First-principles data

Crystal & Symmetry & Functional & ΔH$_{f}$ [eV/atom] & measured \\
\hline
MoCo2Al & P4/mmm & LDA & -0.35 & - \\
otavite (CdCO$_{3}$) & - & r²SCAN & -1.52 & formation enthalpy -750.6 kJ/mol, or -1.556 eV/atom (otavite, 298 K) \\
WSiN2 & P3m1 & r²SCAN+SOC & -0.67 & - \\
ZrTaGe2 & R-3m & PBE & -0.34 & - \\
hexagonal VNbC$_{2}$ & P$\bar{6}$m2 & r²SCAN & -0.48 & - \\
VMoC & I-4m2 & PBEsol & -0.26 & - \\
TiRu2Al & P4/mmm & SevenNet-0 (machine-learned potential) & -0.82 & - \\
hexagonal VTaCN & P$\bar{6}$m2 & LDA & -0.98 & - \\
tetragonal In$_{2}$BAsSb$_{2}$ & I$\bar{4}$m2 & PBEsol & 0.22 & - \\
trigonal Ti$_{2}$HfC$_{3}$ & P$\bar{3}$m1 & PBEsol & -0.91 & - \\
CdPbSe2 & P-4m2 & PBEsol & -0.38 & - \\
cubic Ir$_{2}$N & Fm$\bar{3}$m & r²SCAN & 1.54 & - \\